At the r²SCAN+rVV10//rev-vdW-DF2 level, the conversion of WCl5(g) + 5/3 (CH3)2NNH2(g) to W(s) + 5/3 CH3NCH2(g) + 5/6 N2(g) + 5 HCl(g) (remark: this method missed its lab check, putting depositions too far uphill) shows a reaction energy without zero-point or thermal corrections of 1.98 eV, a Gibbs free energy of reaction at 200 °C and 1 bar partial pressure of each gas of -1.91 eV, a Gibbs free energy of reaction at 300 °C and 1 bar partial pressure of each gas of -2.58 eV and a Gibbs free energy of reaction at 400 °C and 1 bar partial pressure of each gas of -3.26 eV.
At the optB88-vdW//rev-vdW-DF2 level, the reaction Co(tmeda)Cl2(g) → Co(s) + CH3N(CH3)CHCHN(CH3)CH3(g) + Cl2(g) + H2(g) (tmeda: tetramethylethylenediamine) (remark: this method missed its lab check, putting depositions too far uphill) shows a reaction energy without zero-point or thermal corrections of 3.60 eV, a Gibbs free energy of reaction at 200 °C and 1 bar partial pressure of each gas of 1.97 eV, a Gibbs free energy of reaction at 300 °C and 1 bar partial pressure of each gas of 1.70 eV and a Gibbs free energy of reaction at 400 °C and 1 bar partial pressure of each gas of 1.42 eV.